At the r²SCAN on HSE06 geometries level, Ir_Si in 4H-silicon carbide (4H polytype, charge -2, spin 3/2, on the hexagonal site of Si, about C3v symmetry, nucleus: C with 3 Si at 1.82 to 1.83 Å and 1 Ir at 2.06 Å, 2.06 Å from the atom with the most spin, mean of 3 alike) shows a Voronoi spin population of the atom of 0.181 electrons. At the r²SCAN+rVV10 level, the band of the Ru-O stretch of O bonded to C and Ru (2 modes per cell) at the reacting site before the step W(CO)5* → W(CO)4* + CO* (earlier: W(CO)6 dissociates at its bond to CO) on clean Ru(0001) (cell covering 1.0 square nanometres) shows an average interatomic distance in the bonds that stretch of 2.207 Å, an interatomic force constant along the bond axis, from the Cartesian Hessian of 5.1 eV/Å² and a weight of the assigned motion in the band of 41 %. According to r²SCAN+rVV10, the band of the umbrella of CH3 bonded to Si (3 modes per cell) at the reacting site before the step O-SiMe3* + Si2Cl6 → O-Si(SiCl3)Cl2* + SiMe3Cl (earlier: SiMe3(NMe2) binds at O-H and loses NMe2 as HNMe2; SiCl3 = trichlorosilyl) on OH-terminated α-cristobalite SiO₂(101) with 4.9 single Si-OH groups per nm² (cell covering 1.6 square nanometres) (remark: such values missed their lab check in r2SCAN+rVV10) has a harmonic wavenumber of the lowest mode in the band of 1268 1/cm and a ν̃_harm of the band's highest-wavenumber component of 1279 1/cm. According to PBE0-D3(BJ)//ωB97X-D3(BJ), the gas-phase silylation Mo(CH2CHCH2)Cp(CO)2 + Si2Cl6 → Mo(SiCl3)Cp(CO)2 + SiCl3CH2CHCH2 (remark: not checked against measurements; an atom bridges the metal and another atom in the product) has a molar reaction enthalpy ΔrH at T = 298 K of 15.7 kJ mol⁻¹.